Simulation summary

Ni2Al3 [P-3m1], on the lattice of Pt2Al3 / DFT (r2SCAN) (remark: without LO-TO splitting) / highest zone-center phonon frequency 279 cm-1
TaNbCN [P3m1], biaxially strained by -3.6% in the (10-10) plane / DFT-PBEsol (remark: without LO-TO splitting) / highest zone-center phonon frequency 700 cm-1